DFT results

Compound & Symmetry & System & Method & V/N [Å³ per atom] \\
\hline
monoclinic GeMgO6Y2 & P21/c & no spin & PBE & 11.3 \\